DFT results

With r²SCAN+rVV10, we obtain for Ta4AlC3(0001) on top of GaP(100), coincidence cell 2 (remark: this method failed a lab check: work of separation) an interface separation energy of 3.34 J/m2. With r²SCAN+rVV10, we obtain for Ni(111) bonded to YVO4(110) (remark: this method failed a lab check: a work of adhesion's change between two substrates) a work of interfacial separation per unit area of 1.11 J/m2, an adhesion work (no more than twice the surface energy of the metal) of 1.11 J/m2 and an equilibrium wetting angle θ_eq of 123 °.